At the OFR2 level, a neutral Fe vacancy in Nb<sub>6</sub>FeRh (Pm-3, No. 200) (32-site supercell) shows a density of states N(E) averaged over approximately E<sub>F</sub> ± 0.4 eV of 0.948 states/eV per atom. According to DFT-PBEsol, NbCrPt<sub>14</sub> (P-1, No. 2) has a density of states N(E) averaged over approximately E<sub>F</sub> ± 0.4 eV of 1.035 states/eV per atom, a spin polarisation near the Fermi level of 16.28 %, a largest atomic spin magnetic moment of 2.212 μ_B and a formation energy referenced to the C2/m phases of NbPt<sub>7</sub> and CrPt<sub>7</sub> of 2.142 meV atom⁻¹. According to HSE03, a neutral Bi vacancy (site 1 of 2) in BaBi<sub>4</sub>O<sub>6</sub>Cl<sub>2</sub> (I4/mmm, No. 139) (26-site supercell) has a density of states N(E) averaged over approximately E<sub>F</sub> ± 0.4 eV of 0.551 states/eV per atom. According to DFT-HSE06, a Pb-on-Sn substitution in YRh<sub>2</sub>Sn (P4/mmm, No. 123) (substitution level 1/8) has a density of states N(E) averaged over approximately E<sub>F</sub> ± 0.4 eV of 0.472 states/eV per atom. According to AM05, a neutral Au-on-Pt antisite in MgPtAu6 (C2/m) (32-atom cell) has a density of states N(E) averaged over approximately E<sub>F</sub> ± 0.4 eV of 0.318 states/eV per atom. According to HISS, La<sub>5</sub>Ru<sub>2</sub>Zn (Fmmm, No. 69) has a density of states N(E) averaged over approximately E<sub>F</sub> ± 0.4 eV of 0.765 states/eV per atom. At the HSE12s level, a neutral Si vacancy in Ge<sub>5</sub>Si<sub>2</sub>C (Cmm2, No. 35) (32-site supercell) shows a density of states N(E) averaged over approximately E<sub>F</sub> ± 0.4 eV of 0.175 states/eV per atom. According to DFT-PBEsol, cesium ozonide (P2<sub>1</sub>/c, No. 14) has a density of states N(E) averaged over approximately E<sub>F</sub> ± 0.4 eV of 0.658 states/eV per atom. At the HLE17 level, Ti substituting for V (site 1 of 2) in V5MoSi2 (P-4m2) (1 in 20) shows a density of states N(E) averaged over approximately E<sub>F</sub> ± 0.4 eV of 1.197 states/eV per atom. At the DFT-PBEsol level, a Hf-on-Ti substitution in CaTiSb<sub>2</sub> (R-3m, No. 166) (14.3% Hf-doped) shows a density of states N(E) averaged over approximately E<sub>F</sub> ± 0.4 eV of 0.465 states/eV per atom. According to BLYP, Sr<sub>2</sub>IrZn (R3m, No. 160) has a density of states N(E) averaged over approximately E<sub>F</sub> ± 0.4 eV of 0.537 states/eV per atom. According to r²SCAN+rVV10, Li2Tl (Cmcm) has a density of states N(E) averaged over approximately E<sub>F</sub> ± 0.4 eV of 0.274 states/eV per atom.